First-principles data

Calculations on O6PbSe2 (space group P21/c) with r2SCAN meta-GGA yield a mean interatomic distance between lead and its 6 nearest neighbouring atoms of 2.170 Å.
Calculations on PbGeO4 (space group P21/c) with r2SCAN meta-GGA yield a mean interatomic distance between lead and its 6 nearest neighbouring atoms of 2.211 Å and a mean interatomic distance between germanium and its 6 nearest neighbouring atoms of 1.924 Å.
Calculations on Mg2SnPbS2Se2 (space group Cm) with HSE06 hybrid DFT yield a mean interatomic distance between lead and its 6 nearest neighbouring atoms of 3.031 Å and a mean interatomic distance between tin and its 6 nearest neighbouring atoms of 2.998 Å.
Calculations on PbSSeSn (space group Cm) with r2SCAN meta-GGA yield a mean interatomic distance between lead and its 6 nearest neighbouring atoms of 3.039 Å and a mean interatomic distance between tin and its 6 nearest neighbouring atoms of 3.021 Å.